Computed values

With r²SCAN, we obtain for the (110) NdCu4Ag surface (space group F-43m) a work function Φ of 3.71 eV.
With HSEsol, of the electrons alone, at long wavelengths, we obtain for Pb2TeBr2 (space group C2/m) a Δn of 0.634 and a refractive index of 2.601.